With LC-ωPBE-D3(BJ)/SMD//B3LYP-D4, we obtain for aqueous-phase acidic hydrolysis of the silicon–nitrogen bond by H3O⁺ in silicon nitride modeled as the Si(NH2)2F-NHSiH3 cluster (1 further explicit water, etchant at 1 mol/L, associative path) (remark: this method missed its lab check; probably overstates the barrier, as another protonated group would leave first; with so few waters the separated reactants lie too high, so the etchant seems too reactive; ωB97M-V's Si-N barriers are far below those from measured etch rates) a Gibbs energy barrier at 25 °C (largest rise from the reactants or any minimum reached first) of 70.3 kJ/mol and a log10 of the Eyring rate per bond in s⁻¹ (25 °C, 1 mol/L of etchant) of 0.5.

With r²SCAN+rVV10, we obtain for SiMe3(OMe) adsorbed on hydroxylated monoclinic ZrO2(-111), with 4.5 bridging OH per nm² (undissociated, 0.75 molecules/nm²) (remark: a bond of the surface opens) a net Bader charge on the adsorbate of 0.03 e and a vacuum level shift on adsorption of -0.43 eV.

With HSE06 ΔSCF on r²SCAN+rVV10 geometries, we obtain for a Cl atom (bonded to B; accepting an H bond from O; one of 3 alike) of intact adsorbed BCl3 on amorphous SiO2 with a surface OH density of 4.1 nm⁻² (at a coverage of 0.69/nm²) (remark: its lab check passed, but had no case like this; one small patch, and a learned potential made the glass; the surface is metastable, as it has a lower form) a core-level Cl 2p3/2 binding energy (from the vacuum level of the adsorbate-free surface, calibrated to one measured line) of 205.14 eV.

Calculations on the O-site Cl dopant in a-InGaZnO4 (E_F = E_CBM, chemical potentials from ½Cl2 and ½O2, O site with bonds of 1.97 Å to Zn, 2.01 Å to Ga, and 2.11 and 2.54 Å to In before substitution) with DFT-HSE06 (remark: a learned potential made the glass; not checked against measurements; one site in one model) yield a formation energy (charge +1) of 1.59 eV.